HISS run on CaHPZn (P6₃mc, #186), (112̄0) facet, 6.0 Å film (remark: doubtful: it includes the strain energy of another functional's geometry) finished: specific surface energy = 0.81 J/m2